Calculated properties

Calculations on InAuAl2P4 (space group No. 25) (ε_[010] = -0.8%, uniaxial) with GGA-PBEsol yield a lattice constant a of 3.894 Å, a lattice constant b of 7.551 Å, a lattice constant c of 5.863 Å, a density of 4.717 g/cm³, a mean distance to the nearest neighbour of 2.382 Å and a shortest distance from P to its first shell of neighbours of 2.350 Å.

With GGA-PBEsol, we obtain for Ba3HfZr2O9 (space group No. 65) (-3% equibiaxial strain in (001)) a lattice constant a of 5.732 Å, a lattice constant b of 17.20 Å, a lattice constant c of 4.249 Å, a density of 7.271 g/cm³, a mean distance to the nearest neighbour of 2.211 Å and a shortest distance from O to its first shell of neighbours of 2.015 Å.

With GGA-PBEsol, we obtain for Al2O3 (space group No. 148) (+0.8% equibiaxial strain in (0001)) a lattice constant a of 4.871 Å, a lattice constant c of 13.44 Å, a density of 3.678 g/cm³, a mean distance to the nearest neighbour of 1.870 Å, a shortest distance from O to its first shell of neighbours of 1.854 Å and a longest distance from O to its first shell of neighbours of 2.025 Å. Measurements on unstrained Al2O3 (R-3c) find a density of 3.9 g/cm³ (Dupont fibre).

Calculations on Ge2SbGaTe5 (space group No. 156) with rev-vdW-DF2 yield a lattice constant a of 4.195 Å, a lattice constant c of 16.77 Å, a density of 6.334 g/cm³, a mean distance to the nearest neighbour of 2.928 Å, a shortest distance from Ga to its first shell of neighbours of 2.783 Å and a longest distance from Ga to its first shell of neighbours of 3.093 Å.